Sc$_{3}$GaO in Cmcm by r2SCAN meta-GGA → ⟨q$_{Bader}$⟩(Sc) 1.25 e, ⟨q$_{Bader}$⟩(Ga) -2.19 e, ⟨q$_{Bader}$⟩(O) -1.56 e
LaNiAuSn2 in P4/nmm by r2SCAN meta-GGA → ⟨q$_{Bader}$⟩(La) 1.55 e, ⟨q$_{Bader}$⟩(Ni) -0.66 e, ⟨q$_{Bader}$⟩(Au) -0.88 e, ⟨q$_{Bader}$⟩(Sn) 0.00 e
La$_{2}$ScAl in P4mm by r2SCAN meta-GGA → ⟨q$_{Bader}$⟩(La) 0.31 e, ⟨q$_{Bader}$⟩(Sc) 0.91 e, ⟨q$_{Bader}$⟩(Al) -1.52 e
Ir$_{2}$CuGe in Fm$\bar{3}$m by r2SCAN meta-GGA → ⟨q$_{Bader}$⟩(Ir) -0.56 e, ⟨q$_{Bader}$⟩(Cu) 0.36 e, ⟨q$_{Bader}$⟩(Ge) 0.77 e
CaLaBiFeO6 in Pc by r2SCAN+U → ⟨q$_{Bader}$⟩(Ca) 1.61 e, ⟨q$_{Bader}$⟩(La) 2.15 e, ⟨q$_{Bader}$⟩(Bi) 2.13 e, ⟨q$_{Bader}$⟩(Fe) 1.90 e, ⟨q$_{Bader}$⟩(O) -1.30 e
CaNiRhP$_{2}$ in I4/mmm by r2SCAN meta-GGA → ⟨q$_{Bader}$⟩(Ca) 1.41 e, ⟨q$_{Bader}$⟩(Ni) -0.08 e, ⟨q$_{Bader}$⟩(Rh) -0.25 e, ⟨q$_{Bader}$⟩(P) -0.54 e
LaMgPd$_{4}$Sb$_{2}$ in R$\bar{3}$m by r2SCAN meta-GGA → ⟨q$_{Bader}$⟩(La) 1.60 e, ⟨q$_{Bader}$⟩(Mg) 1.61 e, ⟨q$_{Bader}$⟩(Pd) -0.78 e, ⟨q$_{Bader}$⟩(Sb) -0.05 e
Zr$_{4}$AuGe in P4/mcc by r2SCAN meta-GGA → ⟨q$_{Bader}$⟩(Zr) 0.85 e, ⟨q$_{Bader}$⟩(Au) -1.75 e, ⟨q$_{Bader}$⟩(Ge) -1.66 e